DFT results

Within r²SCAN+rVV10, PuCdSb$_2$ in No. 129 is found to have a shortest Cd–Sb distance of 3.01 Å, a closest Sb–Sb contact distance of 3.12 Å and a shortest Pu–Sb distance of 3.22 Å.
Tl2CdRuO6 in R3 was studied in r²SCAN, where its shortest Ru–O distance equals 1.95 Å, its shortest Tl–O distance equals 2.20 Å and its shortest Cd–O distance equals 2.22 Å.
Na$_2$TlPbCl$_6$ in No. 146 was studied in r²SCAN+rVV10, where its shortest Na–Cl distance equals 2.72 Å, its shortest Tl–Cl distance equals 2.81 Å and its shortest Pb–Cl distance equals 2.86 Å.
Within r²SCAN, Pt$_2$GaSn in No. 62 is found to have a shortest Pt–Ga distance of 2.59 Å and a shortest Pt–Sn distance of 2.72 Å.
Within r²SCAN+rVV10, La$_3$CTe in No. 11 is found to have a shortest La–C distance of 2.50 Å and a shortest La–Te distance of 3.27 Å.
Within r²SCAN, Ti$_3$RhC in No. 63 is found to have a shortest Ti–C distance of 2.11 Å and a shortest Ti–Rh distance of 2.63 Å.
Within r²SCAN, Zr$_4$NbRh$_3$ in No. 123 is found to have a shortest Zr–Rh distance of 2.80 Å and a shortest Zr–Nb distance of 2.93 Å.
Within r²SCAN, SmYNCl$_3$ in No. 12 is found to have a shortest Y–N distance of 2.23 Å, a shortest Sm–N distance of 2.35 Å, a shortest Y–Cl distance of 2.75 Å and a shortest Sm–Cl distance of 2.82 Å.
Within r²SCAN, MgTiRhAl in No. 216 is found to have a shortest Mg–Al distance of 2.70 Å, a shortest Mg–Ti distance of 2.70 Å and a shortest Ti–Rh distance of 2.70 Å.
Within r²SCAN, GdMnB$_4$ in No. 55 is found to have a closest B–B contact distance of 1.71 Å, a shortest Mn–B distance of 2.24 Å and a shortest Gd–B distance of 2.61 Å.
Within r²SCAN, Mg$_2$CdPuO$_6$ in No. 146 is found to have a shortest Mg–O distance of 2.04 Å, a shortest Pu–O distance of 2.06 Å and a shortest Cd–O distance of 2.22 Å.
Within r²SCAN, RbMoO$_2$F$_3$ in No. 74 is found to have a shortest Mo–O distance of 1.70 Å, a shortest Mo–F distance of 1.91 Å and a shortest Rb–O distance of 2.88 Å.
LiNpF6 in C2/m was studied in r²SCAN+U, where its shortest Li–F distance equals 2.00 Å and its shortest Np–F distance equals 2.07 Å.
Within r²SCAN, Cs$_4$NaAg$_3$F$_{12}$ in No. 139 is found to have a shortest Ag–F distance of 2.08 Å, a shortest Na–F distance of 2.24 Å and a shortest Cs–F distance of 3.12 Å.
Ba$_3$Cu$_2$Zn in No. 123 was studied in r²SCAN, where its shortest Ba–Cu distance equals 3.41 Å and its shortest Ba–Zn distance equals 3.50 Å.
hexagonal Laves phase GdRu$_2$ was studied in r²SCAN, where its closest Ru–Ru contact distance equals 2.58 Å and its shortest Gd–Ru distance equals 3.10 Å.